Simulation summary

VSi<sub>2</sub> [P6<sub>2</sub>22], Ge<sub>V</sub>
functional: DFT-PBEsol
remark: not checked against measurements
ΔE<sub>f</sub> relative to the most stable Ge site (V-rich limit set by E<sub>f</sub> = 0 for a native defect): 5.40 eV
ΔE<sub>f</sub> relative to the most stable Ge site (Si-rich limit set by E<sub>f</sub> = 0 for a native defect): 0.09 eV
E<sub>f</sub> − E<sub>f</sub>,min for Ge sites at mid-range chemical potentials: 2.75 eV

wurtzite Al<sub>0.67</sub>Sc<sub>0.33</sub>N containing 16.7 at.% lutetium relative to total cations, unstressed, one Al<sub>24</sub>Sc<sub>16</sub>Lu<sub>8</sub>N<sub>48</sub> SQS, uniform polarity inversion across the flat-layer hexagonal state
functional: HSE06 on r2SCAN+rVV10 geometries
calculated energy gap (at the transition state): 2.2 eV

In-Zn-O in the amorphous phase (In:Zn at. ratio 1:3), Zn atom (bonded to 5 O; 2.73 Å from the defect) at an O vacancy holding two H (charge +2; as one H on metal and a hydroxyl; the missing O was bonded to 1 In and 3 Zn; nearest metals Zn at 1.9 Å, Zn at 1.9 Å, In at 2.4 Å, Zn at 2.5 Å and Zn at 3.0 Å)
functional: LAK on r2SCAN geometries
remark: such values missed their lab check; a learned potential made the glass
zinc-67 quadrupolar coupling C_Q: -28.9 MHz

Si(111), with one H on each top Si atom, etch step (*Si)3Si• + F2(g) → (*Si)3SiF + F(g) (the dangling bond taking F from F2), 1.15 nm² cell
functional: rev-vdW-DF2//r2SCAN+rVV10
remark: not checked against measurements; other bonds change too
reaction energy from separated reactants to separated products: -3.67 eV
E(adsorbed products) − E(separated reactants): -7.11 eV
desorption energy E<sub>des</sub> of the volatile product: 3.44 eV

gas-phase reaction ZnH(NiPr2) → Zn + HNiPr2
functional: transition-state theory on PBE0-D3(BJ)
remark: not checked against measurements
base-10 logarithm of the high-pressure limiting rate constant (in s⁻¹) at 200 °C: -14.3
base-10 logarithm of the high-pressure limiting rate constant (in s⁻¹) at 300 °C: -9.5
base-10 logarithm of the high-pressure limiting rate constant (in s⁻¹) at 400 °C: -6.1

Ga-Zn-O in the amorphous phase (Ga:Zn at. ratio 5:1), Ga atom (with a share of the trapped electrons; neighbours O at 1.81, 1.84, 1.85 and 1.85 Å; nearest metal Ga at 2.80 Å; 2.34 Å from the defect) at an O vacancy (charge 0; the missing O was bonded to 2 Ga and 2 Zn; nearest metals Zn at 1.6 Å, Ga at 1.6 Å, Zn at 2.2 Å, Ga at 2.3 Å and Ga at 3.2 Å)
functional: HSE06 on r2SCAN geometries
remark: such values missed their lab check; a learned potential made the glass
gallium-71 quadrupolar coupling C_Q: 28.8 MHz
asymmetry parameter η of the electric field gradient tensor: 0.48

isolated neutral Ca–Pd diatomic system, lowest state identified, spin-unrestricted SCF
functional: scalar-relativistic r2SCAN
excess of α over β electrons at an interatomic distance of 1.4 Å: 0.00
excess of α over β electrons at an interatomic distance of 1.5 Å: 0.00
excess of α over β electrons at an interatomic distance of 1.6 Å: 0.00
excess of α over β electrons at an interatomic distance of 1.8 Å: 0.00
excess of α over β electrons at an interatomic distance of 2 Å: 0.00

TaO(NH<sub>2</sub>)<sub>3</sub>(g) dissociating to TaO(NH<sub>2</sub>)<sub>2</sub>(g) and NH<sub>2</sub>(g)
functional: CCSD(T)//ωB97X-D3(BJ)
remark: not checked against measurements
bond dissociation energy (BDE) at 0 K: 4.42 eV

CH<sub>3</sub>OH* on Al/Co-terminated CoAl(110)
functional: optB88-vdW//rev-vdW-DF2
remark: the same calculation in rev-vdW-DF2 missed its lab check
surface binding energy of the adsorbate, E<sub>b</sub> (negative if bound): -0.66 eV
reaction energy to form it from the gases CH<sub>4</sub>, H<sub>2</sub>O and H<sub>2</sub>: 0.49 eV

amorphous SiO<sub>2</sub> with 4.1 OH/nm², band of the bend of OH bonded to Si (the 3rd highest in wavenumber of 3 such; one mode per cell) at the reacting site after the step O-H* + Hf(NEtMe)4 → O-Hf(NEtMe)3* + HNEtMe, in-plane cell area of 1.5 nm²
functional: r2SCAN+rVV10
remark: one small patch, and a learned potential made the glass; the product may have lower forms
band composition (share of the assigned motion): 60 %

amorphous Al2O3 with 7.2 OH per nm², reaction O-[C3H9Si]* + WCl5 → O-WCl4* + [C3H9Si]Cl at a full inhibitor layer of (dimethylamino)trimethylsilane (bound by SiMe3(NMe2) + H* → SiC3H9* + C2H7N; 2.7 per nm²), 1.11 nm² cell, gas at 10 Pa
functional: transition-state theory on r2SCAN+rVV10
remark: not checked against measurements; one patch of a glass that a learned potential made; the slab has a lower form; with estimated vibrations
log10(r<sub>net</sub> / s⁻¹) per site at 250 °C, competing reactions neglected: -8.5
log10(r<sub>net</sub> / s⁻¹) per site at 400 °C, competing reactions neglected: -7.0
log10(r<sub>net</sub> / s⁻¹) per site at 550 °C, competing reactions neglected: -6.1

splitting of an adsorbed NHNH molecule into 2 NH adspecies on Ru(10-15)
functional: RPBE//rev-vdW-DF2
remark: not checked against measurements
reaction energy E<sub>rxn</sub>, non-interacting separate adsorbates: -1.58 eV

BHCl<sub>2</sub> on Mo(321)
functional: rev-vdW-DF2
remark: this method missed its lab check on binding energies; some starts fell apart, so it may be short-lived
free energy of adsorption with harmonic vibrational contributions at 200 °C and 10 Pa: -1.23 eV
free energy of adsorption with harmonic vibrational contributions at 300 °C and 10 Pa: -0.97 eV
free energy of adsorption with harmonic vibrational contributions at 400 °C and 10 Pa: -0.71 eV

Cl substituting for Mo at the coincidence interface of tetragonal MoSi2(110) with Si-terminated 3C-SiC(111), 0.71 nm² of interface per solute atom, surface cell ratio 4:9, relative rotation 0.1°, residual SiC strain -2% / -2.3%
functional: DFT-r2SCAN
remark: this method missed its lab check; an idealized interface, with no sites tried inside the SiC
Rice-Wang change in work of separation per solute atom, solute on the MoSi<sub>2</sub> fracture surface (negative if embrittling): -2.60 eV
change in work of separation per unit area, solute on the MoSi<sub>2</sub> fracture surface: -0.59 J m⁻²

aqueous-phase ligand exchange between [CoF<sub>3</sub>(H<sub>2</sub>O)<sub>3</sub>] and F⁻ yielding [CoF<sub>4</sub>(H<sub>2</sub>O)<sub>2</sub>]⁻ + H<sub>2</sub>O
functional: r2SCAN-D4/SMD//B3LYP-D4 with 12 explicit outer waters
remark: the same calculation in ωB97M-V/SMD missed its lab check; the method's mean absolute error on like measurements is 1.9 log units
log₁₀ K<sub>bind</sub> (25 °C): -2.5

low-density a-InGaZnO<sub>4</sub> (ρ = 5.24 g/cm³), Zn atom (with a share of the trapped electrons; neighbours O at 1.93 and 1.96 Å; nearest metal In at 2.60 Å; 1.67 Å from the defect) at an O vacancy (charge 0; the missing O was bonded to 1 In, 1 Ga and 1 Zn; nearest metals Zn at 1.7 Å, In at 1.7 Å, Ga at 2.8 Å, In at 3.1 Å and Ga at 3.3 Å)
functional: LAK ΔSCF on r2SCAN geometries
remark: not checked against measurements; a learned potential made the glass
Zn 2p binding energy relative to the average for zinc in the defect-free film: 0.19 eV

GaAl<sub>7</sub>N<sub>8</sub> [Cm], Ni<sub>i</sub>, ordered alloy
functional: r2SCAN with HSE06 band edges
remark: a lower state may be missing; such peaks were too low in GaN
luminescence band maximum for radiative capture of an electron by the defect with charge +1: 1.89 eV

Rh(cyclo[CCHCHCHCH])(C2H4)2 adsorbed on Al/Rh-terminated RhAl(110)
functional: rev-vdW-DF2
net charge of the adsorbed species by Bader analysis: -1.46 e
ΔWF on adsorption, 1.77 nm² per adsorbate: -0.49 eV
upper end of the adsorbate's harmonic vibrational spectrum: 3129 cm^-1

β-Si<sub>3</sub>N<sub>4</sub>, Sb<sub>Si</sub>, defect charge of +1
functional: PBEsol (partly with r2SCAN force constants) + T-matrix
remark: not checked against measurements; the defect's scattering is probably a little low; a weak resonance can come from the cell's size; this method makes the pure crystal's conductivity far too high
phonon frequency at the scattering resonance: 4.1 THz

gas-phase dissociative electron attachment e⁻ + ZnMe(nBu) → ZnMe⁻ + nBu
functional: ωB97M-V//ωB97X-D3(BJ)
remark: not checked against measurements
thermochemical onset at 0 K: 2.13 eV

gaseous Ir(O)H, name: hydridooxoiridium
functional: PBE0-D3(BJ)//ωB97X-D3(BJ)
remark: not checked against measurements
ionization energy without geometry relaxation: 9.33 eV
ionization energy (adiabatic): 9.30 eV
vertical electron affinity (VEA): 1.75 eV
EA_ad: 1.98 eV
vertical detachment energy (VDE) of the anion: 2.18 eV

SiICH2CHCH2* → SiCH2CHCH2* + I* on Ni/Si-terminated NiSi(111)
functional: RPBE//rev-vdW-DF2
remark: not checked against measurements; the surface itself rearranges; a pose that displaces a surface atom is lower
reaction energy E<sub>rxn</sub>, non-interacting separate adsorbates: -0.23 eV

Si-terminated PtSi(011) slab (axes b < a < c) carrying adsorbed CH<sub>3</sub>CHCH<sub>2</sub>
functional: RPBE//rev-vdW-DF2
remark: the same calculation in rev-vdW-DF2 missed its lab check
surface binding energy of the adsorbate, E<sub>b</sub> (negative if bound): -1.10 eV
formation energy (reference species: CH<sub>4</sub>(g), H<sub>2</sub>(g)): 1.94 eV

zincite (ZnO), Ni<sub>Zn</sub>, charge +1, spin 3/2, about C3v symmetry, nucleus: O with 4 Zn at 1.95 to 1.98 Å, 4.96 Å from the atom with the most spin, mean of 6 alike
functional: PBEsol on HSE06 geometries
Fermi contact hyperfine coupling a<sub>iso</sub> of ¹⁷O: -0.52 MHz
axial component of the ¹⁷O hyperfine tensor, (A∥ − A<sub>iso</sub>)/2: -0.59 MHz
eQV_zz/h at the ¹⁷O nucleus: -0.49 MHz
spin-up minus spin-down electron count in the atom's Voronoi cell: 0.009 electrons

isolated neutral O–Sr diatomic system, head-on impact, CM-frame energies, lowest electronic state obtained
functional: scalar-relativistic r2SCAN
remark: not checked against measurements
minimum internuclear distance at a collision energy of 1 eV: 1.418 Å
minimum internuclear distance at a collision energy of 3 eV: 1.363 Å
minimum internuclear distance at a collision energy of 10 eV: 1.235 Å
minimum internuclear distance at a collision energy of 30 eV: 1.059 Å
minimum internuclear distance at a collision energy of 100 eV: 0.844 Å
minimum internuclear distance at a collision energy of 300 eV: 0.643 Å

amorphous HfO<sub>2</sub> with 6.7 OH/nm², reaction Hf(NMe2)4 → HfC8H24N4(H)* (in which the surface's O-H bond parts, with what it took from the surface in brackets; Hf(NMe2)4 = tetrakis(dimethylamido)hafnium) at a full inhibitor layer of chlorotrimethylsilane (bound by SiMe3Cl + H* → SiC3H9* + HCl; 2.5 per nm²), less one molecule per cell,, 1.19 nm² surface unit cell, gas-phase pressure of 10 Pa
functional: transition-state theory on ωB97M-V//r2SCAN+rVV10
remark: not checked against measurements; one patch of a glass that a learned potential made; with estimated vibrations
log10 of the surface reaction rate constant relative to the adsorbed state, k in s⁻¹, T = 250 °C: 7.2

gas-phase reaction BiH2(NH2) → BiH2 + NH2
functional: ωB97M(2)//PBE0-D3(BJ)
remark: not checked against measurements
ΔH<sub>diss</sub>(298 K) of the bond: 219.2 kJ/mol

gaseous (CH2SiCl2)2⁺, doublet, cation of: 1,1,3,3-tetrachloro-1,3-disilacyclobutane
functional: ωB97X-D3(BJ)
Hirshfeld atomic charge of each Cl: 0.03 e
Hirshfeld atomic charge of each Si: 0.43 e
lowest sum of Hirshfeld atomic charges over one CH<sub>2</sub> group: -0.07 e
highest net charge on an individual CH<sub>2</sub> group from Hirshfeld population analysis: 0.09 e
Hirshfeld N<sub>α</sub> − N<sub>β</sub> for each Cl atom: 0.06
Hirshfeld N<sub>α</sub> − N<sub>β</sub> for each Si atom: 0.09

near-interface Si dangling-bond defect backed by one Si and two O in SiO<sub>2</sub> on Si(001) (model 2), 0.9 Å into the amorphous SiO2 from interface 1, total charge 0, reaction: Si• + HCl → Si-Cl + H
functional: DFT-r2SCAN
remark: one path at one site in one model; a route with other bond changes is lower; not checked against measurements
forward reaction barrier: 0.63 eV
E<sub>a</sub>,rev: 0.40 eV

reaction CO* → C* + O* on Si-terminated C54-TiSi2(111) precovered with 13.2 Si per nm², in-plane cell area 1.36 nm²
functional: optB88-vdW//rev-vdW-DF2
remark: the same calculation in rev-vdW-DF2 missed its lab check on clean surfaces' barriers; the surface itself rearranges; the search may have missed a lower arrangement of the layer
forward activation barrier from the adsorbed reactant: 0.37 eV
E<sub>TS</sub> − E(separately adsorbed products): 1.78 eV
TS energy vs. gas-phase reactant: -0.53 eV

W [Im-3m], interstitial sulfur (S<sub>i</sub>) diffusion
functional: r2SCAN+rVV10 on rescaled r2SCAN geometries
remark: not checked against measurements; the barrier differs much at the rougher settings that chose the path
E<sub>m</sub> (3D diffusion, without ZPE): 0.22 eV
3D diffusion barrier with r2SCAN zero-point correction: 0.20 eV

FeB-type TiSi, r2SCAN-relaxed structure, b < c < a
functional: DFT-HSE06
resistivity–mean free path product for transport along a, constant-λ approximation: 36.0 ×10⁻¹⁶ Ω m²
ρ₀λ product along b (constant mean free path approximation): 32.7 ×10⁻¹⁶ Ω m²
c-axis ρ₀λ figure of merit in the constant-mean-free-path approximation: 35.7 ×10⁻¹⁶ Ω m²
ρ<sub>0λ</sub> from the directionally averaged conductivity in the constant-mean-free-path approximation: 34.7 ×10⁻¹⁶ Ω m²